When ordered Sn0.5Si0.5O2 in Cmmm ((100) in-plane biaxial strain of -1.6%) is calculated with GGA-PBE, the lowest optical phonon at the zone centre (negative if imaginary) is 133.1 cm⁻¹ and the mean electronic relative permittivity is 4.045.

When a two-dimensional (2D) nanosheet of ScSbSe2Te is calculated with PET-OMAD-S (machine-learned potential), the lowest optical phonon at the zone centre (negative if imaginary) is 47.30 cm⁻¹.

We ran r²SCAN on glaserite-type K3NaSe2O8 in P-3m1 (-3% uniaxial strain along [1-100]) and found that its lowest optical phonon at the zone centre (negative if imaginary) is 39.22 cm⁻¹, its mean electronic relative permittivity is 2.449 and its long-wavelength refractive index (mean over directions) is 1.565.

When WMo in Cmmm (-0.75% biaxial strain in the (010) plane) is calculated with PET-OMAD-S (machine-learned potential), the lowest optical phonon at the zone centre (negative if imaginary) is 158.7 cm⁻¹.

We ran PET-OMAD-S (machine-learned potential) on rhombohedral Sb in R-3m (+2% uniaxial strain along [11-20], other dimensions held) and found that its lowest optical phonon at the zone centre (negative if imaginary) is 86.35 cm⁻¹.

When Li2AuAgZn2 in P-6m2 is calculated with SevenNet-l3i5 (machine-learned potential), the lowest optical phonon at the zone centre (negative if imaginary) is -35.90 cm⁻¹.

When ordered In0.4Ga0.2Al0.4As in Imm2 is calculated with PET-OMat-S (machine-learned potential), the lowest optical phonon at the zone centre (negative if imaginary) is 49.40 cm⁻¹.

When C in R-3m is calculated with PBE+rVV10L, the lowest optical phonon at the zone centre (negative if imaginary) is 10.29 cm⁻¹.